[Y(C₃H₂O₄)(OH)(H₂O)₄] species in an aqueous medium, pentagonal bipyramidal, singlet, ligand bound by 2 carboxyl O; ligand, in any protonation state: malonate by ωB97M-V/SMD//B3LYP-D4 with no outer waters => intrinsic atomic orbital partial charge on yttrium 1.35 e, q_IAO(malonate) -1.47 e, average net charge per water ligand from IAO population analysis 0.16 e, partial charge on the hydroxide ligand from intrinsic atomic orbital analysis -0.52 e, highest IAO charge on any H atom 0.433 e